Simulation summary

rhombohedral B₂O₆PbRa (#148); DFT (r2SCAN); energy of formation -2.29 eV/atom
orthorhombic CaMg₅Sn₂ (#71); DFT (r2SCAN); energy of formation -0.26 eV/atom
rhombohedral BiSb₃Te₄Y₈ (#166); r²SCAN+rVV10; energy of formation -1.49 eV/atom
trigonal HgO₆PdTe (#163); DFT (r2SCAN); energy of formation -0.74 eV/atom
monoclinic PSbSr₃ (#14); r²SCAN+rVV10; energy of formation -1.23 eV/atom
Cs2NaAmCl6 (Fm-3m); r²SCAN+rVV10; energy of formation -2.38 eV/atom; vs experiment: formation enthalpy -2315.8 kJ/mol (single crystal, 298.15 K)
cubic CuNiScTi (#216); DFT (r2SCAN); energy of formation -0.23 eV/atom
Ca3PdSn3Ge2 (P-62m); DFT (r2SCAN); energy of formation -0.65 eV/atom